compound & space group & functional & density of states at the Fermi level [per eV per atom] \\
\hline
Al9PtSr & P63/mmc & DFT-r2SCAN & 0.26 \\
Mg4Au5Bi & P4/mmm & DFT-r2SCAN & 0.29 \\
ZrNi2Ir & Pmmn & DFT-r2SCAN & 0.66 \\
TiCu6GeS8 & F-43m & DFT-r2SCAN & 0.90 \\
InCa & I4/mmm & DFT-r2SCAN & 0.39 \\
Pt2La3B2N3 & I4/mmm & DFT-r2SCAN & 0.22 \\
Ga3V4Nb2C3 & C2/c & DFT-r2SCAN & 0.55 \\
Sn2Au2Pd & C2/c & DFT-r2SCAN & 0.31 \\
RuRh5Ga6 & Immm & DFT-r2SCAN & 0.17 \\
Ni2ScLaAs2 & P-3m1 & DFT-r2SCAN & 0.28 \\
Ni2PaThAs2 & P-3m1 & DFT-r2SCAN & 0.73 \\
Bi2Rh2Ba & Fddd & r2SCAN+rVV10 & 0.68 \\
Ca2Ru5B4 & Fmmm & DFT-r2SCAN & 0.53 \\
ordered BiSb0.5As0.5 & R3m & r2SCAN+rVV10 & 0.16 \\
Ag5Au2Al & Pbam & DFT-r2SCAN & 0.25 \\
ordered BaMg0.5Zn1.5Al2 & P-4m2 & DFT-r2SCAN & 0.44 \\